DFT results

CHCCHCHCC adsorbed on the Ru (10-11) facet | rev-vdW-DF2 | shortest bond from adsorbate C to surface Ru: 2.02 Å | longest C-C bond length within the adsorbate: 1.46 Å | longest C-H bond length within the adsorbate: 1.11 Å